When the reaction Mo(PhEt)2* → Mo(cyclo[C(CHCH3)CHCHCHCHCH])(PhEt)* + H* on Mo(110) (PhEt: ethylbenzene) is calculated with optB88-vdW//rev-vdW-DF2 (remark: the same calculation in rev-vdW-DF2 missed its lab check), the forward barrier Ea,fwd, referenced to the adsorbed reactant is 0.44 eV and the apparent activation barrier, referenced to the gas-phase reactant is -1.66 eV.
When the reaction Ru(CH3NC(CH3)NCH2)(Me-amd)(CO)2* → Ru(Me-amd)(CO)2* + CH3NC(CH3)NCH2* on Ru(10-15) (Me-amd: N,N'-dimethylacetamidinate) is calculated with rev-vdW-DF2 (remark: this method missed its lab check; further bonds break past the saddle), the forward barrier Ea,fwd, referenced to the adsorbed reactant is 0.44 eV.